Relaxed structures from a DFT study of S substituting for Al at the coincidence interface of IrAl(110) with O-terminated α-quartz SiO2(0001)

They can include metastable forms and reference structures, such as a clean host or a free molecule. Learned potentials proposed many of the starting structures, and made any amorphous part.

A periodic cell (Al62Ir63O72SSi30), relaxed in r2SCAN with the first 38 atoms held:
228
Lattice="0 8.4671 0 -14.9678 0 0 -0.5509 -0.9643 24.3807" pbc="T T T"
Al -13.237 5.798 0.03
Ir -11.654 3.869 0.143
Al -4.306 5.952 0.079
Ir -8.662 8.091 0.149
Ir -5.742 3.913 0.219
Ir -14.893 3.962 0.206
Ir -8.649 4.043 0.19
Ir -2.746 4.045 0.237
Ir -14.695 8.234 0.212
Ir -11.917 8.236 0.198
Ir -2.844 8.154 0.217
Ir -5.69 8.269 0.213
Si -12.215 1.579 21.498
Si -9.733 5.807 21.552
Si -14.733 5.739 21.717
Si -7.29 1.727 21.75
Si -2.18 1.705 21.793
Si -4.706 5.992 21.775
O -13.592 0.952 21.983
O -0.994 4.904 22.312
O -10.976 5.304 22.412
O -5.91 1.82 22.624
O -8.476 5.984 22.592
O -3.346 6.146 22.655
O -8.473 1.477 22.832
O -11.264 1.665 22.831
O -3.3 1.253 22.92
O -0.937 1.65 22.893
O -5.817 5.534 22.92
O -13.713 5.913 22.992
Al -14.182 0.908 23.604
Al -2.096 5.154 23.636
Al -4.886 0.878 23.799
Al -7.585 5.045 23.811
Al -10.874 5.057 24.145
Al -10.785 0.637 24.218
Al -1.925 0.715 24.338
Al -7.863 0.76 24.372
Ir -8.774 1.668 2.148
Al -13.24 3.769 2.088
Al -10.237 3.796 2.131
Ir -11.762 5.907 2.149
Al -10.265 8.021 2.072
Al -1.269 8.027 2.147
Ir -14.769 1.718 2.197
Ir -11.743 1.676 2.178
Ir -5.777 1.691 2.216
Ir -2.784 1.681 2.192
Al -7.26 3.806 2.173
Al -4.267 3.784 2.195
Al -1.3 3.818 2.227
Ir -14.747 5.912 2.183
Ir -8.777 5.922 2.176
Ir -5.779 5.919 2.198
Ir -2.768 5.943 2.239
Al -13.278 8.048 2.211
Al -7.257 8.015 2.168
Al -4.277 8.048 2.226
Al -13.253 1.698 4.241
Al -10.28 1.688 4.225
Al -13.268 5.923 4.228
Al -10.262 5.925 4.222
Al -7.286 5.929 4.243
Al -7.271 1.687 4.251
Al -4.272 1.694 4.276
Al -1.288 1.697 4.255
Ir -14.747 3.803 4.302
Ir -11.765 3.81 4.264
Ir -8.77 3.789 4.27
Ir -5.776 3.806 4.306
Ir -2.786 3.808 4.315
Al -4.276 5.932 4.263
Al -1.27 5.935 4.276
Ir -11.761 8.024 4.271
Ir -8.779 8.046 4.271
Ir -5.776 8.036 4.313
Ir -2.771 8.046 4.327
Ir -14.762 8.052 4.301
Ir -11.764 1.684 6.346
Ir -8.779 1.693 6.346
Ir -11.77 5.923 6.346
Ir -8.776 5.917 6.327
Ir -14.755 1.687 6.382
Ir -5.764 1.686 6.383
Ir -2.78 1.704 6.393
Al -13.268 3.81 6.411
Al -10.276 3.803 6.387
Al -7.26 3.806 6.404
Al -4.294 3.817 6.438
Al -1.27 3.813 6.426
Ir -14.748 5.934 6.37
Ir -5.781 5.927 6.365
Ir -2.776 5.921 6.374
Al -13.259 8.042 6.425
Al -10.28 8.043 6.385
Al -7.281 8.045 6.415
Al -4.257 8.044 6.454
Al -1.285 8.049 6.462
Ir -11.752 3.811 8.435
Ir -8.775 3.813 8.428
Al -10.261 5.937 8.431
Ir -8.8 8.055 8.428
Al -13.237 1.726 8.489
Al -10.304 1.692 8.506
Al -7.284 1.712 8.457
Al -4.248 1.671 8.541
Al -1.283 1.705 8.526
Ir -14.772 3.84 8.485
Ir -5.783 3.859 8.488
Ir -2.797 3.873 8.47
Al -13.299 5.915 8.528
Al -7.323 5.932 8.464
Al -4.289 5.985 8.51
Al -1.246 5.959 8.52
Ir -14.71 8.048 8.512
Ir -11.768 8.042 8.478
Ir -5.82 8.035 8.481
Ir -2.758 8.038 8.504
Ir -11.748 5.834 10.442
Ir -14.707 1.713 10.497
Ir -8.803 1.68 10.488
Ir -5.794 1.737 10.464
Ir -8.79 5.966 10.508
Al -7.264 -0.363 10.647
Ir -2.758 1.469 10.611
Ir -11.753 1.746 10.577
Al -10.226 3.842 10.631
Ir -5.857 5.865 10.556
Ir -2.79 6.106 10.575
Ir -14.802 5.905 10.659
Ir -13.216 -0.414 10.844
Ir -4.1 3.702 10.875
Ir -1.396 3.727 10.868
Al -7.307 3.652 11.142
Al -10.408 7.904 11.146
Al -13.28 3.746 11.188
Al -1.017 -0.357 11.379
S -4.332 5.529 12.188
Al -4.492 1.397 12.567
Al -9.971 1.649 12.594
Al -7.499 5.911 12.581
Al -12.903 6.079 12.584
Al -1.68 5.188 12.817
Al -0.998 2.24 12.895
O -10.367 -0.057 13.011
O -7.548 4.146 13.006
O -13.07 4.275 13
O -4.998 -0.123 13.202
O -1.044 0.34 13.151
O -2.086 3.703 13.796
O -1.854 6.483 13.949
O -7.059 6.842 13.92
O -4.328 2.398 13.969
O -14.657 2.467 14.019
O -9.477 2.544 13.957
O -12.169 6.723 13.998
Si -5.948 -0.571 14.41
Si -13.674 3.644 14.42
Si -8.407 3.662 14.352
Si -11.137 7.873 14.389
Si -1.269 7.861 14.506
Si -3.413 3.431 14.753
O -9.179 4.981 14.879
O -11.892 0.682 15.015
O -6.753 0.696 15.018
O -14.457 4.915 15.055
O -4.228 4.762 15.17
O -2.219 0.329 15.419
O -9.99 7.392 15.425
O -14.948 7.464 15.432
O -12.53 3.157 15.46
O -7.363 3.189 15.485
O -5.039 7.253 15.59
O -2.772 2.84 16.11
Si -9.443 6.025 16.092
Si -12.03 1.788 16.182
Si -6.909 1.793 16.17
Si -14.52 6.079 16.18
Si -4.505 5.911 16.277
Si -2.191 1.427 16.604
O -10.595 2.017 16.885
O -13.082 6.278 16.868
O -8.074 6.278 16.911
O -5.516 2.017 16.962
O -3.132 6.244 17.049
O -0.698 1.678 17.126
O -10.569 5.452 17.103
O -8.046 1.313 17.208
O -13.082 1.284 17.308
O -0.618 5.611 17.315
O -5.594 5.432 17.376
O -3.177 0.945 17.783
Si -9.483 1.449 17.912
Si -11.957 5.717 17.885
Si -7.051 5.685 18.012
Si -14.449 1.444 18.149
Si -2.015 5.791 18.106
Si -4.638 1.489 18.207
O -9.882 -0.008 18.479
O -12.415 4.316 18.539
O -7.562 4.252 18.552
O -5.384 0.239 18.873
O -2.487 4.438 18.872
O -14.778 0.115 19.014
O -11.792 6.802 19.066
O -9.37 2.46 19.167
O -14.356 2.695 19.166
O -1.865 6.937 19.228
O -4.461 2.689 19.274
O -6.986 6.698 19.284
Si -10.806 -0.555 19.691
Si -8.463 3.649 19.745
Si -13.3 3.764 19.772
Si -3.497 3.785 19.947
Si -6.221 -0.54 19.987
Si -0.914 -0.502 20.017
O -11.614 0.683 20.304
O -9.406 4.789 20.347
O -14.098 4.989 20.444
O -1.893 0.63 20.649
O -4.466 4.884 20.637
O -7.232 0.475 20.722
O -12.378 3.069 20.89
O -7.497 3.097 20.928
O -9.938 7.261 20.875
O -2.617 3.077 21.114
O -5.177 7.373 21.11
O -15.165 7.213 21.238

A periodic cell (Al62Ir63O72SSi30), relaxed in r2SCAN with the first 38 atoms held:
228
Lattice="0 8.4671 0 -14.9678 0 0 -0.5509 -0.9643 24.3807" pbc="T T T"
Al -13.237 5.798 0.03
Ir -11.654 3.869 0.143
Al -4.306 5.952 0.079
Ir -8.662 8.091 0.149
Ir -5.742 3.913 0.219
Ir -14.893 3.962 0.206
Ir -8.649 4.043 0.19
Ir -2.746 4.045 0.237
Ir -14.695 8.234 0.212
Ir -11.917 8.236 0.198
Ir -2.844 8.154 0.217
Ir -5.69 8.269 0.213
Si -12.215 1.579 21.498
Si -9.733 5.807 21.552
Si -14.733 5.739 21.717
Si -7.29 1.727 21.75
Si -2.18 1.705 21.793
Si -4.706 5.992 21.775
O -13.592 0.952 21.983
O -0.994 4.904 22.312
O -10.976 5.304 22.412
O -5.91 1.82 22.624
O -8.476 5.984 22.592
O -3.346 6.146 22.655
O -8.473 1.477 22.832
O -11.264 1.665 22.831
O -3.3 1.253 22.92
O -0.937 1.65 22.893
O -5.817 5.534 22.92
O -13.713 5.913 22.992
Al -14.182 0.908 23.604
Al -2.096 5.154 23.636
Al -4.886 0.878 23.799
Al -7.585 5.045 23.811
Al -10.874 5.057 24.145
Al -10.785 0.637 24.218
Al -1.925 0.715 24.338
Al -7.863 0.76 24.372
Ir -8.776 1.656 2.148
Al -13.239 3.754 2.091
Al -10.242 3.781 2.135
Al -10.267 8.008 2.071
Al -1.265 8.011 2.148
Ir -14.765 1.702 2.207
Ir -11.745 1.663 2.183
Ir -5.772 1.68 2.208
Ir -2.774 1.668 2.193
Al -7.26 3.793 2.169
Al -4.26 3.769 2.191
Al -1.291 3.803 2.229
Ir -14.741 5.898 2.192
Ir -11.763 5.893 2.155
Ir -8.78 5.908 2.173
Ir -5.775 5.906 2.191
Ir -2.759 5.928 2.237
Al -13.278 8.032 2.214
Al -7.255 8.001 2.161
Al -4.269 8.034 2.222
Al -10.286 1.669 4.232
Al -7.266 1.668 4.239
Al -13.266 5.898 4.243
Al -10.258 5.902 4.228
Al -7.281 5.907 4.228
Al -13.25 1.677 4.258
Al -4.263 1.672 4.266
Al -1.277 1.675 4.267
Ir -14.74 3.779 4.317
Ir -11.765 3.788 4.274
Ir -8.768 3.767 4.268
Ir -5.77 3.786 4.291
Ir -2.775 3.787 4.309
Al -4.268 5.91 4.255
Al -1.26 5.91 4.285
Ir -14.757 8.027 4.318
Ir -11.76 8.002 4.274
Ir -8.775 8.026 4.26
Ir -5.771 8.014 4.294
Ir -2.759 8.019 4.323
Ir -8.771 1.666 6.339
Ir -8.75 5.886 6.322
Ir -5.777 5.899 6.348
Ir -5.763 1.649 6.356
Ir -14.745 1.661 6.413
Ir -11.762 1.66 6.364
Ir -2.77 1.667 6.381
Al -13.261 3.775 6.449
Al -10.273 3.775 6.394
Al -7.246 3.776 6.39
Al -4.285 3.778 6.405
Al -1.251 3.774 6.442
Ir -14.744 5.889 6.402
Ir -11.763 5.889 6.351
Ir -2.768 5.884 6.372
Al -13.257 8.012 6.432
Al -10.259 8.015 6.359
Al -7.271 8.014 6.391
Al -4.249 8.013 6.424
Al -1.285 8.016 6.488
Al -7.262 1.674 8.442
Ir -8.742 3.782 8.421
Ir -2.791 3.8 8.436
Al -10.208 5.899 8.39
Ir -11.717 8.012 8.418
Ir -8.768 8.021 8.408
Ir -5.798 8.004 8.445
Al -10.271 1.66 8.5
Al -4.253 1.655 8.53
Ir -11.733 3.778 8.473
Ir -5.745 3.775 8.455
Al -7.251 5.882 8.508
Al -4.306 5.91 8.463
Al -1.297 5.933 8.544
Ir -14.705 8.004 8.498
Ir -2.819 8.003 8.505
Al -1.308 1.629 8.558
Al -13.26 1.67 8.588
Ir -14.76 3.773 8.56
Al -13.294 5.882 8.568
Ir -11.622 5.849 10.403
Ir -5.792 1.615 10.477
Ir -8.757 1.667 10.489
Ir -5.781 5.846 10.544
Ir -8.749 5.924 10.506
Ir -2.897 6.013 10.521
Ir -2.879 1.457 10.61
Ir -14.869 1.579 10.575
Ir -11.679 1.726 10.582
Al -10.178 3.812 10.636
Ir -14.889 5.945 10.599
Al -7.301 8.04 10.59
Ir -1.473 3.736 10.899
Ir -4.123 3.753 10.855
Ir -12.966 8.016 10.885
Al -13.348 3.739 11.081
Al -7.18 3.615 11.181
Al -10.233 7.909 11.186
Al -4.476 7.876 11.326
S -14.973 -0.458 11.758
Al -7.277 5.898 12.522
Al -9.963 1.706 12.595
Al -4.575 1.765 12.598
Al -12.639 6.077 12.58
Al -2.087 5.315 12.801
O -13.044 4.338 12.913
O -10.265 -0.015 13.034
O -7.502 4.177 13.032
O -4.854 -0.002 13.111
Al -1.15 2.436 13.07
O -1.641 0.852 13.608
O -6.931 6.934 13.818
O -9.485 2.637 13.942
O -2.215 3.842 13.868
O -2.11 6.68 13.862
O -14.64 2.59 13.956
O -12.011 6.708 14.039
O -4.51 2.55 14.102
Si -11.065 -0.528 14.401
Si -5.864 -0.477 14.352
Si -13.653 3.747 14.362
Si -8.408 3.741 14.362
Si -1.546 -0.448 14.568
O -6.662 0.812 14.902
Si -3.492 3.502 14.863
O -9.155 5.073 14.889
O -11.887 0.735 14.966
O -14.423 5.027 14.977
O -4.234 4.875 15.241
O -15.096 7.531 15.297
O -12.516 3.223 15.4
O -7.39 3.239 15.51
O -9.931 7.512 15.468
O -5 7.37 15.558
O -2.415 0.086 15.84
Si -12.049 1.846 16.135
Si -6.913 1.826 16.135
O -2.826 2.786 16.128
Si -9.507 6.089 16.105
Si -14.635 6.185 16.088
Si -4.561 6.027 16.322
Si -2.268 1.402 16.742
O -10.62 2.043 16.865
O -13.243 6.395 16.888
O -5.549 2.023 16.984
O -10.727 5.519 16.993
O -8.206 6.32 17.022
O -8.079 1.267 17.101
O -0.743 1.703 17.139
O -13.121 1.341 17.243
O -0.766 5.639 17.167
O -3.283 6.322 17.227
O -5.723 5.533 17.316
Si -12.081 5.785 17.837
Si -9.494 1.44 17.859
O -3.197 1.111 18.024
Si -14.469 1.462 18.127
Si -7.132 5.713 18.05
Si -2.063 5.799 18.115
Si -4.722 1.546 18.288
O -9.907 -0.004 18.448
O -12.488 4.365 18.495
O -7.572 4.25 18.558
O -2.513 4.409 18.847
O -5.458 0.257 18.887
O -14.773 0.126 18.995
O -11.837 6.834 19.039
O -9.341 2.437 19.123
O -14.363 2.695 19.164
O -4.625 2.768 19.34
O -7.017 6.681 19.349
O -1.804 6.892 19.266
Si -10.82 -0.554 19.668
Si -8.472 3.633 19.743
Si -13.308 3.77 19.755
Si -3.529 3.787 19.94
Si -6.246 -0.547 20.021
Si -0.882 -0.501 20.024
O -11.603 0.681 20.312
O -9.42 4.759 20.362
O -14.105 4.982 20.449
O -4.452 4.924 20.621
O -1.871 0.617 20.666
O -7.263 0.458 20.751
O -9.942 7.239 20.834
O -12.37 3.063 20.857
O -7.498 3.088 20.921
O -2.644 3.057 21.09
O -5.178 7.386 21.127
O -15.124 7.226 21.248

A periodic cell (Al62Ir63O72SSi30), relaxed in r2SCAN with the first 38 atoms held:
228
Lattice="0 8.4671 0 -14.9678 0 0 -0.5509 -0.9643 24.3807" pbc="T T T"
Al -13.237 5.798 0.03
Ir -11.654 3.869 0.143
Al -4.306 5.952 0.079
Ir -8.662 8.091 0.149
Ir -5.742 3.913 0.219
Ir -14.893 3.962 0.206
Ir -8.649 4.043 0.19
Ir -2.746 4.045 0.237
Ir -14.695 8.234 0.212
Ir -11.917 8.236 0.198
Ir -2.844 8.154 0.217
Ir -5.69 8.269 0.213
Si -12.215 1.579 21.498
Si -9.733 5.807 21.552
Si -14.733 5.739 21.717
Si -7.29 1.727 21.75
Si -2.18 1.705 21.793
Si -4.706 5.992 21.775
O -13.592 0.952 21.983
O -0.994 4.904 22.312
O -10.976 5.304 22.412
O -5.91 1.82 22.624
O -8.476 5.984 22.592
O -3.346 6.146 22.655
O -8.473 1.477 22.832
O -11.264 1.665 22.831
O -3.3 1.253 22.92
O -0.937 1.65 22.893
O -5.817 5.534 22.92
O -13.713 5.913 22.992
Al -14.182 0.908 23.604
Al -2.096 5.154 23.636
Al -4.886 0.878 23.799
Al -7.585 5.045 23.811
Al -10.874 5.057 24.145
Al -10.785 0.637 24.218
Al -1.925 0.715 24.338
Al -7.863 0.76 24.372
Al -13.231 3.766 2.092
Al -10.231 3.793 2.134
Al -10.259 8.017 2.074
Al -1.26 8.022 2.147
Ir -14.757 1.715 2.203
Ir -11.734 1.673 2.182
Ir -8.766 1.665 2.15
Ir -5.766 1.69 2.211
Ir -2.771 1.678 2.193
Al -7.253 3.804 2.172
Al -4.257 3.781 2.194
Al -1.289 3.815 2.228
Ir -14.735 5.907 2.191
Ir -11.753 5.904 2.154
Ir -8.768 5.918 2.179
Ir -5.769 5.915 2.197
Ir -2.756 5.939 2.238
Al -13.269 8.044 2.214
Al -7.25 8.011 2.165
Al -4.267 8.044 2.223
Al -13.237 1.693 4.25
Al -10.264 1.683 4.23
Al -7.255 1.683 4.245
Al -13.251 5.918 4.239
Al -10.24 5.92 4.231
Al -7.267 5.924 4.246
Al -4.257 1.689 4.27
Al -1.27 1.692 4.257
Ir -14.731 3.799 4.315
Ir -11.749 3.806 4.272
Ir -8.751 3.784 4.274
Ir -5.759 3.803 4.303
Ir -2.767 3.806 4.315
Al -4.261 5.926 4.265
Al -1.255 5.927 4.282
Ir -14.745 8.043 4.311
Ir -11.744 8.019 4.277
Ir -8.761 8.041 4.273
Ir -5.761 8.03 4.302
Ir -2.752 8.036 4.323
Ir -8.737 5.911 6.343
Ir -14.736 1.679 6.39
Ir -11.738 1.683 6.352
Ir -8.752 1.686 6.351
Ir -5.749 1.673 6.365
Ir -2.757 1.694 6.38
Al -13.249 3.802 6.426
Al -10.244 3.8 6.392
Al -7.227 3.803 6.408
Al -4.262 3.807 6.428
Al -1.249 3.799 6.446
Ir -14.734 5.927 6.396
Ir -11.744 5.915 6.352
Ir -5.753 5.925 6.372
Ir -2.751 5.907 6.385
Al -13.237 8.04 6.436
Al -10.253 8.037 6.385
Al -7.253 8.035 6.41
Al -4.24 8.035 6.43
Al -1.266 8.043 6.467
Ir -11.715 3.802 8.443
Ir -8.728 3.811 8.438
Al -10.202 5.931 8.427
Ir -8.752 8.048 8.428
Al -13.196 1.711 8.505
Al -10.253 1.688 8.506
Al -7.239 1.707 8.468
Al -4.243 1.679 8.515
Al -1.28 1.673 8.547
Ir -14.742 3.78 8.518
Ir -5.722 3.812 8.467
Ir -2.755 3.814 8.496
Al -13.249 5.907 8.505
Al -7.23 5.908 8.535
Al -4.251 5.937 8.519
Al -1.261 5.945 8.537
Ir -11.726 8.048 8.476
Ir -5.771 8.034 8.47
Ir -2.77 8.037 8.481
Ir -14.69 8.07 8.532
Ir -11.667 5.858 10.423
Ir -8.759 1.693 10.501
Ir -5.743 1.676 10.494
Ir -14.713 5.866 10.534
Ir -8.736 5.965 10.532
Al -7.285 -0.378 10.62
Ir -2.842 1.495 10.583
Ir -14.748 1.744 10.577
Ir -11.692 1.735 10.577
Al -10.18 3.846 10.636
Ir -5.745 5.896 10.57
Ir -2.764 6.169 10.598
Ir -13.172 -0.406 10.835
Ir -4.085 3.832 10.936
Ir -1.417 3.867 10.952
Al -13.133 3.786 11.088
Al -7.199 3.647 11.171
Al -10.352 7.913 11.174
Al -4.476 7.951 11.364
Al -0.862 7.997 11.443
S -0.824 2.357 12.5
Al -12.871 6.145 12.534
Al -9.996 1.69 12.593
Al -7.229 5.914 12.555
Al -4.557 1.871 12.655
O -13.12 4.352 12.937
Al -2.509 5.435 12.929
O -10.33 -0.03 13.031
O -7.512 4.186 13.018
O -4.829 0.066 13.127
O -0.644 -0.333 13.168
O -14.798 2.597 13.823
O -9.512 2.642 13.924
O -2.511 4.046 13.92
O -6.813 6.898 13.867
O -12.15 6.733 13.979
O -2.495 6.682 14.134
O -4.624 2.53 14.22
Si -13.756 3.747 14.331
Si -8.428 3.741 14.339
Si -11.144 -0.567 14.382
Si -5.813 -0.437 14.384
Si -1.428 7.813 14.532
O -6.713 0.802 14.889
Si -3.672 3.609 14.919
O -9.173 5.077 14.859
O -11.946 0.698 14.969
O -14.553 4.942 15.041
O -2.156 0.656 15.182
O -4.588 4.882 15.326
O -12.683 3.124 15.364
O -7.427 3.244 15.498
O -10.024 7.454 15.458
O -4.937 7.497 15.63
O -15.317 7.342 15.679
Si -12.131 1.795 16.137
Si -6.963 1.824 16.113
Si -9.494 6.069 16.1
O -2.925 3 16.22
Si -14.662 5.999 16.27
Si -4.55 6.11 16.36
Si -2.259 1.563 16.515
O -10.713 2.044 16.869
O -13.191 6.257 16.878
O -8.163 1.262 17.036
O -5.634 2.021 17.007
O -10.656 5.462 17.046
O -8.154 6.317 16.962
O -3.104 6.26 17.048
O -0.799 1.804 17.144
O -13.199 1.29 17.24
O -0.644 5.395 17.439
O -5.619 5.774 17.523
O -3.252 0.907 17.625
Si -9.545 1.46 17.836
Si -12.026 5.722 17.867
Si -14.541 1.47 18.124
Si -2.057 5.733 18.146
Si -7.12 5.78 18.08
Si -4.679 1.438 18.17
O -9.929 0.016 18.448
O -12.445 4.311 18.529
O -7.529 4.295 18.562
O -5.408 0.168 18.833
O -2.602 4.409 18.887
O -14.865 0.118 18.955
O -11.825 6.813 19.037
O -9.337 2.483 19.07
O -14.366 2.673 19.187
O -4.477 2.589 19.297
O -1.889 6.886 19.262
O -7.141 6.736 19.391
Si -10.826 -0.555 19.67
Si -8.455 3.655 19.722
Si -13.312 3.752 19.772
Si -6.241 -0.545 19.996
Si -0.941 -0.519 20.007
Si -3.569 3.733 19.97
O -11.617 0.68 20.306
O -9.413 4.769 20.353
O -14.099 4.978 20.453
O -7.222 0.49 20.726
O -1.91 0.619 20.653
O -4.529 4.833 20.672
O -9.952 7.246 20.844
O -12.373 3.066 20.883
O -7.51 3.086 20.914
O -2.638 3.073 21.127
O -5.17 7.364 21.092
O -15.151 7.214 21.219

A periodic cell (Al62Ir63O72SSi30), relaxed in r2SCAN with the first 38 atoms held:
228
Lattice="0 8.4671 0 -14.9678 0 0 -0.5509 -0.9643 24.3807" pbc="T T T"
Al -13.237 5.798 0.03
Ir -11.654 3.869 0.143
Al -4.306 5.952 0.079
Ir -8.662 8.091 0.149
Ir -5.742 3.913 0.219
Ir -14.893 3.962 0.206
Ir -8.649 4.043 0.19
Ir -2.746 4.045 0.237
Ir -14.695 8.234 0.212
Ir -11.917 8.236 0.198
Ir -2.844 8.154 0.217
Ir -5.69 8.269 0.213
Si -12.215 1.579 21.498
Si -9.733 5.807 21.552
Si -14.733 5.739 21.717
Si -7.29 1.727 21.75
Si -2.18 1.705 21.793
Si -4.706 5.992 21.775
O -13.592 0.952 21.983
O -0.994 4.904 22.312
O -10.976 5.304 22.412
O -5.91 1.82 22.624
O -8.476 5.984 22.592
O -3.346 6.146 22.655
O -8.473 1.477 22.832
O -11.264 1.665 22.831
O -3.3 1.253 22.92
O -0.937 1.65 22.893
O -5.817 5.534 22.92
O -13.713 5.913 22.992
Al -14.182 0.908 23.604
Al -2.096 5.154 23.636
Al -4.886 0.878 23.799
Al -7.585 5.045 23.811
Al -10.874 5.057 24.145
Al -10.785 0.637 24.218
Al -1.925 0.715 24.338
Al -7.863 0.76 24.372
Al -13.236 3.76 2.094
Al -10.241 3.786 2.14
Al -10.267 8.011 2.075
Al -1.269 8.017 2.145
Ir -14.768 1.711 2.2
Ir -11.743 1.668 2.186
Ir -8.778 1.66 2.154
Ir -5.783 1.684 2.214
Ir -2.786 1.676 2.188
Al -7.267 3.796 2.176
Al -4.273 3.777 2.196
Al -1.297 3.811 2.228
Ir -14.745 5.904 2.186
Ir -11.764 5.897 2.156
Ir -8.782 5.912 2.18
Ir -5.785 5.911 2.196
Ir -2.771 5.934 2.236
Al -13.276 8.039 2.213
Al -7.263 8.005 2.168
Al -4.28 8.039 2.223
Al -10.285 1.674 4.24
Al -13.27 5.908 4.238
Al -10.26 5.905 4.233
Al -7.29 5.91 4.248
Al -13.251 1.686 4.253
Al -7.281 1.673 4.256
Al -4.279 1.681 4.267
Al -1.288 1.686 4.251
Ir -14.745 3.791 4.308
Ir -11.767 3.792 4.284
Ir -8.774 3.769 4.287
Ir -5.786 3.793 4.307
Ir -2.789 3.799 4.307
Al -4.285 5.918 4.262
Al -1.271 5.923 4.274
Ir -14.763 8.041 4.302
Ir -11.762 8.008 4.278
Ir -8.783 8.027 4.276
Ir -5.784 8.02 4.304
Ir -2.774 8.031 4.315
Ir -11.768 5.902 6.347
Ir -8.768 5.888 6.34
Ir -14.759 1.674 6.388
Ir -11.766 1.658 6.375
Ir -8.791 1.658 6.369
Ir -5.776 1.66 6.369
Ir -2.782 1.681 6.367
Al -13.262 3.795 6.442
Al -10.276 3.778 6.424
Al -7.279 3.784 6.443
Al -4.301 3.793 6.413
Al -1.27 3.797 6.417
Ir -14.759 5.92 6.377
Ir -5.786 5.907 6.372
Ir -2.781 5.906 6.37
Al -13.269 8.023 6.426
Al -10.277 8.02 6.391
Al -7.284 8.016 6.412
Al -4.266 8.023 6.428
Al -1.294 8.034 6.455
Al -7.275 1.679 8.449
Ir -2.799 3.813 8.428
Al -10.245 5.878 8.422
Ir -8.783 7.987 8.434
Al -13.254 1.695 8.503
Al -4.254 1.669 8.519
Al -1.307 1.682 8.529
Ir -14.802 3.833 8.496
Ir -11.767 3.794 8.466
Ir -8.765 3.783 8.471
Ir -5.741 3.793 8.485
Al -13.31 5.887 8.525
Al -7.28 5.878 8.53
Al -4.274 5.929 8.501
Al -1.3 5.943 8.545
Ir -14.743 8.035 8.513
Ir -11.773 7.972 8.47
Ir -5.794 8.011 8.467
Ir -2.795 8.042 8.485
Al -10.309 1.681 8.559
Ir -8.769 1.615 10.48
Ir -5.77 1.644 10.472
Ir -14.764 1.729 10.5
Ir -11.692 5.867 10.466
Ir -5.786 5.857 10.548
Al -7.321 -0.409 10.606
Ir -2.822 1.48 10.636
Ir -11.806 1.874 10.61
Ir -14.782 5.954 10.624
Ir -8.843 5.99 10.568
Ir -2.807 6.123 10.582
Ir -13.153 -0.339 10.789
Ir -4.104 3.806 10.89
Ir -1.454 3.786 10.882
Al -10.438 -0.389 11.085
Al -7.261 3.594 11.129
Al -13.431 3.79 11.197
Al -4.518 7.91 11.313
Al -1.008 -0.355 11.373
S -10.303 4.748 11.843
Al -7.173 5.857 12.545
Al -9.98 1.809 12.555
Al -4.561 1.805 12.592
Al -13.021 6.137 12.568
Al -2.061 5.204 12.82
Al -1.036 2.234 12.87
O -10.423 0.061 12.951
O -7.493 4.14 12.999
O -13.174 4.331 12.999
O -4.841 0.009 13.091
O -1.073 0.316 13.136
O -2.21 3.7 13.823
O -12.234 6.81 13.937
O -6.839 6.859 13.871
O -14.73 2.488 14.025
O -9.391 2.519 13.994
O -2.036 6.515 13.967
O -4.488 2.473 14.161
Si -11.168 -0.532 14.32
Si -5.809 -0.488 14.354
Si -13.747 3.669 14.419
Si -8.362 3.684 14.353
Si -1.366 7.871 14.498
Si -3.482 3.493 14.849
O -6.653 0.764 14.91
O -9.134 4.995 14.888
O -11.912 0.718 15.004
O -14.524 4.917 15.091
O -4.244 4.88 15.16
O -10.01 7.402 15.324
O -2.253 0.436 15.379
O -12.574 3.18 15.432
O -15.062 7.448 15.435
O -7.304 3.232 15.486
O -4.874 7.411 15.539
Si -6.889 1.806 16.12
Si -9.479 6.061 16.053
Si -12.057 1.822 16.166
O -2.82 2.916 16.199
Si -14.578 6.09 16.195
Si -4.487 6.032 16.27
Si -2.213 1.48 16.613
O -10.625 2.049 16.877
O -13.132 6.32 16.859
O -8.144 6.345 16.921
O -5.536 1.998 16.98
O -10.626 5.491 17.04
O -8.08 1.275 17.072
O -0.718 1.714 17.128
O -3.13 6.287 17.085
O -13.106 1.305 17.291
O -5.641 5.598 17.311
O -0.632 5.613 17.363
O -3.184 0.943 17.783
Si -9.479 1.457 17.853
Si -11.994 5.748 17.858
Si -7.092 5.752 17.993
Si -14.465 1.458 18.143
Si -2.029 5.797 18.144
Si -4.645 1.479 18.217
O -9.883 0.014 18.456
O -12.436 4.343 18.522
O -7.535 4.298 18.536
O -5.382 0.224 18.879
O -2.512 4.436 18.879
O -14.8 0.119 18.994
O -11.799 6.828 19.039
O -9.302 2.471 19.098
O -14.358 2.699 19.17
O -4.474 2.681 19.282
O -7.024 6.725 19.292
O -1.882 6.929 19.275
Si -10.799 -0.543 19.671
Si -8.433 3.664 19.723
Si -13.299 3.771 19.765
Si -6.229 -0.539 19.997
Si -0.911 -0.499 20.024
Si -3.513 3.778 19.957
O -11.6 0.688 20.306
O -9.395 4.774 20.353
O -14.098 4.99 20.446
O -1.888 0.638 20.647
O -4.482 4.88 20.638
O -7.237 0.475 20.727
O -9.935 7.249 20.847
O -12.373 3.067 20.875
O -7.48 3.091 20.909
O -2.625 3.077 21.12
O -5.182 7.371 21.111
O -15.149 7.22 21.239
